{"formula": "amorphous In-Zn-O with In:Zn = 1:1", "case": "Zn atom (bonded to 4 O; 2.95 Å from the defect) at an O vacancy with one H 3.6 Å away (charge -1; as H on metal; the missing O was bonded to 1 In and 3 Zn; the metals nearest to the vacant site are In at 2.0 Å, Zn at 2.1 Å, In at 2.4 Å, In at 2.6 Å and Zn at 3.1 Å)", "xc": "r2SCAN meta-GGA", "remark": "such values missed their lab check; a learned potential made the glass; it may ionize in a larger cell; metals trap two of the electrons, and in HSE06 such forms are almost never as stable as charge +1", "⁶⁷Zn C_Q [MHz]": -25.8, "quadrupole asymmetry parameter η": 0.85}
{"formula": "amorphous In-Zn-O with In:Zn = 2:1", "case": "Zn atom (bonded to 4 O; 2.87 Å from the defect) at interstitial H (charge -1; as a hydroxyl; nearest metals Zn at 2.4 Å, In at 2.5 Å, Zn at 2.8 Å, Zn at 2.8 Å and Zn at 2.9 Å)", "xc": "r2SCAN meta-GGA", "remark": "such values missed their lab check; a learned potential made the glass; it may ionize in a larger cell; metals trap two of the electrons, and in HSE06 such forms are almost never as stable as charge +1; includes a lasting rearrangement of the glass", "⁶⁷Zn C_Q [MHz]": 11.3, "quadrupole asymmetry parameter η": 0.50}
{"formula": "amorphous In-Ga-Zn oxide (In:Ga:Zn = 1:1:2)", "case": "Zn atom (bonded to 4 O; 3.20 Å from the defect) at an O vacancy (charge +2; the missing O was bonded to 1 Ga and 3 Zn; nearest metals Zn at 2.2 Å, Zn at 2.3 Å, Zn at 2.3 Å, Ga at 2.7 Å and Zn at 3.2 Å)", "xc": "HSE06 on r2SCAN geometries", "remark": "such values missed their lab check; a learned potential made the glass", "⁶⁷Zn C_Q [MHz]": -27.4}
{"formula": "amorphous indium gallium zinc oxide with an atomic ratio of In:Ga:Zn = 1:1:4", "case": "Zn atom (bonded to 4 O; to 3 O without the defect; 2.59 Å from the defect) at an O vacancy holding two H (charge +2; as one H on metal and a hydroxyl; the missing O was bonded to 1 In, 1 Ga and 2 Zn; nearest metals Ga at 1.9 Å, Zn at 2.0 Å, In at 2.6 Å, Ga at 3.3 Å and Zn at 3.5 Å)", "xc": "LAK on r2SCAN geometries", "remark": "such values missed their lab check; a learned potential made the glass; the structure isn't a minimum in HSE06", "⁶⁷Zn C_Q [MHz]": -27.2}
{"formula": "amorphous In-Zn oxide (In:Zn = 1:2)", "case": "Zn atom (bonded to 4 O; 3.48 Å from the defect) at an O vacancy holding one H (charge -1; as H on metal; the missing O was bonded to 4 Zn; nearest metals Zn at 1.6 Å, Zn at 1.6 Å, Zn at 1.8 Å, Zn at 2.1 Å and Zn at 3.3 Å)", "xc": "r2SCAN meta-GGA", "remark": "such values missed their lab check; a learned potential made the glass; it may ionize in a larger cell; metals trap two of the electrons, and in HSE06 such forms are almost never as stable as charge +1; the sign means little, as η is near 1", "⁶⁷Zn C_Q [MHz]": 17.4, "quadrupole asymmetry parameter η": 0.97}
{"formula": "amorphous In-Zn-O with In:Zn = 1:5", "case": "Zn atom (bonded to 4 O; 3.31 Å from the defect) at interstitial H (charge -1; as H on metal; nearest metals Zn at 1.6 Å, Zn at 1.8 Å, Zn at 2.2 Å, Zn at 3.3 Å and Zn at 3.3 Å)", "xc": "LAK on r2SCAN geometries", "remark": "such values missed their lab check; a learned potential made the glass; usually not the lowest form at this charge; includes a lasting rearrangement of the glass", "⁶⁷Zn C_Q [MHz]": -26.8}
{"formula": "amorphous Ga-Zn-O with Ga:Zn = 1:5", "case": "Zn atom (bonded to 4 O at 1.92 to 2.02 Å), quenched sample no. 7, free of defects", "xc": "r2SCAN meta-GGA", "remark": "such values missed their lab check; a learned potential made the glass", "⁶⁷Zn C_Q [MHz]": 25.5, "quadrupole asymmetry parameter η": 0.48}
{"formula": "amorphous Ga-Zn-O with Ga:Zn = 1:2", "case": "Zn atom (bonded to 5 O; 3.15 Å from the defect) at interstitial H (charge +1; as a hydroxyl; nearest metals Zn at 2.5 Å, Ga at 2.5 Å, Zn at 2.6 Å, Zn at 2.9 Å and Zn at 3.1 Å)", "xc": "HSE06 on r2SCAN geometries", "remark": "such values missed their lab check; a learned potential made the glass", "⁶⁷Zn C_Q [MHz]": 16.8}
{"formula": "amorphous Ga-Zn oxide (Ga:Zn = 1:1)", "case": "Zn atom (bonded to 5 O; to 4 O without the defect; 2.58 Å from the defect) at interstitial H (charge -1; as a hydroxyl; nearest metals Ga at 2.5 Å, Zn at 2.6 Å, Zn at 2.8 Å, Zn at 2.8 Å and Ga at 3.1 Å)", "xc": "r2SCAN meta-GGA", "remark": "such values missed their lab check; a learned potential made the glass; metals trap two of the electrons; includes a lasting rearrangement of the glass", "⁶⁷Zn C_Q [MHz]": 27.9, "quadrupole asymmetry parameter η": 0.27}